DFT results

r²SCAN gives Bi4Ni(100) surface (No. 125) (thickness t = 6.5 Å) a density of states within about 0.2 eV of the Fermi level of 0.513 states/eV per atom.

r²SCAN+D3(BJ) predicts that As2LaLi3(10-10) surface (No. 164) (thickness t = 14.9 Å) has an electron affinity of 3.40 eV.

DFT-LDA gives I6InLu (No. 5) a hole mass (harmonic mean over directions) of 1.099 m_e.

r²SCAN+SOC gives AlBTa(001) surface (No. 63) (thickness t = 4.6 Å) (remark: doubtful) a density of states within about 0.2 eV of the Fermi level of 0.353 states/eV per atom.

r²SCAN gives Mg6InGa5 (C2/m) a lattice constant a of 9.248 Å, a lattice constant b of 12.88 Å, a lattice constant c of 4.323 Å, a density of 4.403 g/cm³, a mean distance to the nearest neighbour of 2.908 Å and a β of the conventional cell of 116.8 °.

r²SCAN gives a neutral vacant silicon site (VSi) (site 1 of 2) in NpSi3 (No. 123) (supercell of 32 atoms, under silicon-rich conditions) (remark: doubtful: it includes the strain energy of another functional's geometry) a formation energy of 0.50 eV.

EAM (force field) gives Al2NiPd3Zr2 (No. 156) a volume of 17.8 Å³/atom.

SevenNet-0 (machine-learned potential) predicts that Co5Cu2O2Pd (No. 139) (remark: doubtful: it relaxed to a cell whose proportions differ from the given one's by over 8%) has a volume of 9.9 Å³/atom.

optB88-vdW gives La3Pt3Ge (P-1) a density of states within about 0.4 eV of the Fermi level of 0.753 states/eV per atom.

HSE gives a neutral Nb vacancy in Heusler NbCo2Al (Fm-3m) (32-atom cell, from the pure elements) (remark: doubtful: it includes the strain energy of another functional's geometry) a formation energy of 5.12 eV.

N12-SX predicts that RaTe(001) surface (No. 225) (thickness t = 10.7 Å) has an electron affinity of 1.82 eV.

r²SCAN gives a substitutional chromium impurity at the manganese site (CrMn) in Fe4Mn (No. 166) (site fraction 1/7) (remark: doubtful) a density of states within about 0.4 eV of the Fermi level of 0.740 states/eV per atom, a spin polarisation near the Fermi level of -58.25 %, a net spin moment of the cell of 91.79 μB and a largest spin moment on one atom of 3.495 μB.

DFT-LDA predicts that a 2D sheet of MnNb2S6 (No. 12) (2-layer stack) (remark: not the ground state) has a work function of 5.89 eV.

vdW-DF2 gives the (10-10) surface of Sc4AgCu2Ga (R-3m) (5.4 Å film) a work function of 3.14 eV.

GGA-PBEsol predicts that a substitutional hafnium impurity at the niobium site (HfNb) (site 2 of 2) in Ir2Nb5Ta (No. 115) (site fraction 1/20) has a substitution energy of -0.19 eV.

HSE06+D3(BJ) gives a substitutional scandium impurity at the tin site (ScSn) in CdI2-type Se2Sn (site fraction 1/9) a calculated widest gap near the Fermi level of 0.915 eV and a calculated gap between filled and empty levels of 0.000 eV. Experimentally, undoped Se2Sn (P-3m1) has a band gap of 1.0 eV.